r2SCAN+rVV10 on rev-vdW-DF2 geometries predicts that an ordered monolayer of the phosphonic acid C11H25O3P (R-PO(OH)2 → RPO3H* + ½ H2, R = undecyl) on pristine (111) facet of Al (4.84 molecules per square nanometre, with 1 in the computational cell) (remark: not checked against measurements) has a substrate work function before coating of 4.21 eV.